the reaction Ru(EtCp)2* → Ru(EtCp)* + (EtCp)* on Ru(10-11) was studied in RPBE//rev-vdW-DF2 (remark: this method puts whole depositions too far uphill), where its reaction energy E_rxn, non-interacting separate adsorbates equals -2.27 eV. Within r²SCAN+rVV10//rev-vdW-DF2, the reaction Si2H6* → SiH3SiH2* + H* on Mo(110) precovered with 10.7 O per nm² (1.12 nm² cell) (remark: not checked against measurements; the layer rearranges into a higher form than its reference, and a lower one may exist; an adsorbate has partly split; an adsorbed state may be short-lived; it may split as it lands; the layer rearranges into a lower form than its reference; the layer has a lower arrangement that the search missed) is found to have a reaction energy E_rxn, non-interacting separate adsorbates of -1.22 eV.